Computed values

r2SCAN run on (001) Zr8N5 surface (space group C2/m, No. 12) finished: γ_surf = 2.38 J/m2
the study of a defect (r2SCAN, against HSE06's band edges) run on Zn2SnSiP4 (space group I-4, No. 82), native Zn interstitial finished: defect formation energy for a midgap Fermi level, minimized over the allowed atomic chemical potentials = 2.42 eV, formation energy of the interstitial with the Fermi level at midgap, referenced to the pure element = 2.28 eV